Simulation summary

Sc2V3O8 (#12) / vdW-DF / density of electronic states g(E) within roughly 0.4 eV on either side of the Fermi level 0.446 states/eV per atom / DOS spin polarization near EF 91.36 % / highest spin moment of any atom 1.607 μ_B
Y2Sc2GaN5 (#166), neutral vacant nitrogen site (next to 6 Y), 30-atom supercell, elemental reference states / MACE-MPA-0 (machine-learned potential) / defect formation energy 3.4 eV
SrHfO3 (#167), neutral vacant strontium site, 30-atom supercell, elemental reference states / r2SCAN meta-GGA (remark: doubtful: the cell's symmetry or starting geometry may have kept it from a lower structure) / defect formation energy 9.8 eV
CaMo6Te6 (#174), neutral calcium-on-molybdenum antisite (site 1 of 2), 26-atom supercell, elemental reference states / HSE06 hybrid DFT (remark: doubtful: it includes the strain energy of another functional's geometry) / defect formation energy 0.4 eV
Sc5In2AlN8 (C222), neutral Al-on-In antisite, 48-atom cell, from the pure elements / GGA-PBEsol / defect formation energy -2.9 eV
Ti2MnF9 (P-3m1), Cl substituting for F (next to 1 Mn and 1 Ti), 1 in 27 / r2SCAN meta-GGA / substitution energy 2.6 eV
ZrNbNO3 (P21), neutral O vacancy (next to 1 Nb and 2 Zr), 24-atom cell, from the pure elements / GGA-PBEsol / defect formation energy 5.4 eV
YScAl2N4 (#160) / r2SCAN+SOC / hole conductivity effective mass (directional harmonic mean) 0.434 m_0
alpha-Rb2Te (Pnma), (001) surface, 10.9 Å film / HSE06 hybrid DFT / E_vac − E_VBM 3.6 eV; vs observed: Rb2Te (phase not stated): ionisation energy 3.7 eV (photoemission threshold)
Li2O (Fm-3m), (311) surface, 18.0 Å film / r2SCAN meta-GGA / surface formation energy 1.7 J m-2
TaCo4Ga3 (I4/mmm), (100) surface, 4.1 Å film / HISS (remark: doubtful: it includes the strain energy of another functional's geometry) / surface formation energy 1.5 J m-2
D022 NbAl3, silver atom occupying an aluminum lattice site (site 1 of 2), site fraction 1/27 / rMS-RPBEl / density of electronic states g(E) within roughly 0.4 eV on either side of the Fermi level 0.271 states/eV per atom
BaTiBi3 (P63/mmc) / PET-OMAD-S (machine-learned potential) / enthalpy of formation -0.5 eV per atom
MoCr4(110) (#87), 9.1 Å thick film / BEEF-vdW (remark: doubtful: it includes the strain energy of another functional's geometry) / surface formation energy 3.5 J m-2
GaB4P4Sb (#82) / HSE06 hybrid DFT / calculated widest gap in the density of states around EF 1.687 eV / calculated HOMO-LUMO gap 1.687 eV
Ag2GaAl6(100) (#12), 16.9 Å thick film / r2SCAN meta-GGA / mean NN distance 2.778 Å / slab thickness between the outermost nuclei 15.37 Å / minimum atomic pair distance r_min 2.738 Å
Ti3Zn3N (#227) / DFT-LDA (remark: doubtful: it includes the strain energy of another functional's geometry) / enthalpy of formation -0.9 eV per atom
MgSc3Zn, (010) film, about 10 Å thick ({001} on the underlying tetragonal axes), with Lu for the outermost Sc / GGA-PBEsol / calculated energy gap 0.0 eV
La2CoCuC (#123), silver atom occupying a copper lattice site, site fraction 1/6 / PET-MAD-S 1.6 (machine-learned potential) / substitution energy -0.4 eV
NiAuSnSb (#156) / OFR2 (remark: doubtful: it includes the strain energy of another functional's geometry) / enthalpy of formation -0.2 eV per atom
Ga6AlAs6Sb (#160), neutral gallium-on-arsenic antisite (site 1 of 6), 42-atom supercell, elemental reference states / DFT-LDA (remark: doubtful: it includes the strain energy of another functional's geometry) / defect formation energy 1.7 eV
RuO2 (P42/mnm), (110) surface, 15.8 Å film / HSEsol (remark: doubtful: it includes the strain energy of another functional's geometry) / surface formation energy 1.8 J m-2
IrCo2Al(110) (#123), 3.7 Å thick film / MACE-MPA-0 (machine-learned potential) / surface formation energy 2.2 J m-2
TiVO4 (#26) / r2SCAN meta-GGA / unit-cell parameter a 3.708 Å / unit-cell edge length b 8.931 Å / lattice parameter c 5.791 Å / density ρ 2.820 g/cm3 / mean NN distance 1.794 Å / average distance between Ti and its 5 nearest neighbours 1.896 Å